{"compound": "Mn2TiO6", "space_group": "P-31m", "method": "HSE06", "calculated band gap [eV]": 2.9}
{"compound": "La2MgGe6", "space_group": "C2/m", "method": "r²SCAN", "electrons per atom (filled shells, Ge 4p)": 2.8, "band centre from the Fermi level (filled shells, Ge 4p) [eV]": -3.05}
{"compound": "Ti4CuGaN2", "space_group": "P-6m2", "method": "r²SCAN", "mean Bader basin volume (Ti) [Å³]": 9.7, "mean Bader basin volume (Cu) [Å³]": 19.2, "mean Bader basin volume (Ga) [Å³]": 20.6, "mean Bader basin volume (N) [Å³]": 11.2}
{"compound": "La5Ni2As", "space_group": "#140", "method": "r²SCAN", "reflectance (450 nm) [%]": 49, "reflectance (550 nm) [%]": 53, "reflectance (633 nm) [%]": 55, "reflectance (650 nm) [%]": 55}
{"compound": "U3Co2Si7", "space_group": "#65", "method": "r²SCAN", "plasma frequency [eV]": 1.60, "rms Fermi velocity [×10⁵ m/s]": 1.75, "resistivity times mean free path [×10⁻¹⁶ Ω m²]": 38.9, "lowest plasma frequency [eV]": 1.14, "highest plasma frequency [eV]": 1.98, "resistivity times mean free path along best axis [×10⁻¹⁶ Ω m²]": 26.8}
{"compound": "Nb7Ni6", "space_group": "#166", "method": "r²SCAN", "site moments (Ni) [μB]": 0.16}
{"compound": "mitrofanovite Pt3Te4", "method": "r²SCAN+rVV10", "remark": "metallic, and in good metals electrons carry most of the heat", "electronic thermal conductivity by Wiedemann Franz at 300 K (r2SCAN) [W/(m K)]": 39, "bulk over shear modulus": 1.88, "longitudinal sound speed [km/s]": 3.20, "transverse sound speed [km/s]": 1.78, "mean sound speed [km/s]": 1.99, "Debye temperature [K]": 206, "minimum lattice thermal conductivity [W/(m K)]": 0.46}
{"compound": "CsNaCoBr4", "space_group": "#11", "method": "r²SCAN+U+rVV10", "electron mass (along c) [m_e]": 16}
{"compound": "CuAlGeS4", "space_group": "#82", "method": "r²SCAN", "electrons per atom (filled shells, Cu 3d)": 9.8, "band centre from the valence band top (filled shells, Cu 3d) [eV]": -1.18, "electrons per atom (filled shells, Al 3p)": 1.6, "electrons per atom (filled shells, Ge 4s)": 1.2, "band centre from the valence band top (filled shells, Ge 4s) [eV]": -10.34, "electrons per atom (filled shells, Ge 4p)": 2.2}
{"compound": "ScMgRh2", "space_group": "#123", "method": "r²SCAN", "formation energy [eV per atom]": -0.8}
{"compound": "RbAg2(CO3)2", "space_group": "#2", "method": "r²SCAN", "states at the Fermi level per eV per atom of its element (Ag 4d)": 0.42, "states at the Fermi level per eV per atom of its element (C 2p)": 0.003, "states at the Fermi level per eV per atom of its element (O 2p)": 0.24}
{"compound": "Pd2PtPb", "space_group": "#123", "method": "r²SCAN", "formation energy [eV per atom]": -0.3}